## YCu2Si2 [P4/nmm, tetragonal]
DFT-r2SCAN results
wavelength (dip in reflectance): 610 nm
reflectance (dip in reflectance): 49 %

## La3NiRh [C2/m, monoclinic]
DFT-r2SCAN results
remark: metallic, and in good metals electrons carry most of the heat
bulk over shear modulus: 5.12
longitudinal sound speed: 2.63 km/s
transverse sound speed: 1.04 km/s
mean sound speed: 1.17 km/s
Debye temperature: 114 K
minimum lattice thermal conductivity: 0.28 W/(m K)